| Crystal | Space group | Case | Functional | Remark | Result | measured |
|---|---|---|---|---|---|---|
| Mg₂Si₃ (magnesium silicide) | #58 | - | TPSS | doubtful | density of states within about 0.2 eV of the Fermi level 0.452 states/eV per atom | - |
| ZrHfO₄ (zirconium hafnium oxide) | #166 | - | PBE0@PBE | - | theoretical band gap 6.18 eV | - |
| Pt₅InGe (platinum indium germanide) | #123 | - | r2SCAN meta-GGA | - | energy of formation -0.45 eV/atom | - |
| NaAgTa₂N₄ (sodium silver tantalum nitride) | #1 | - | r2SCAN meta-GGA | - | energy of formation -0.85 eV/atom | - |
| HgSe | P3221 | - | HSE06 hybrid DFT | doubtful: two programs disagree under PBEsol | mean electron mass 0.51 m_e | HgSe (zinc blende, F-43m): electron mass = 0.03 m_e |
| Zr-Mn-Al compound ZrMn₂Al₅ | #139 | - | DFT (PBEsol) | - | density of states within about 0.4 eV of the Fermi level 0.426 states/eV per atom; largest spin moment on one atom 2.180 μB | - |
| W₄SO₇ | #146 | - | vdW-DF2 | - | density of states within about 0.4 eV of the Fermi level 0.642 states/eV per atom | - |
| Y5OSe4 | I4/m | - | MACE-MPA-0 (machine-learned potential) | - | energy of formation -1.90 eV/atom | - |
| Zr₂RuSi₂ (zirconium ruthenium silicide) | #71 | - | PET-OMat-S (machine-learned potential) | - | lowest optical phonon at the zone centre (negative if imaginary) 151.3 cm⁻¹ | - |
| In₄Al₂N₃As₃ | #156 | P = 1.5 GPa | r2SCAN+D4 | - | theoretical band gap 0.00 eV | - |
| Ir-Ni-Cu-Al compound Ir₂NiCuAl₂ | #99 | under uniaxial strain of -2.4% in the [110] direction | r2SCAN meta-GGA | - | volume 12.6 Å³/atom | - |
| Ti-Co-Pd compound Ti₆CoPd | #139 | - | EAM (force field) | without LO-TO splitting | top optical phonon 274 cm-1 | - |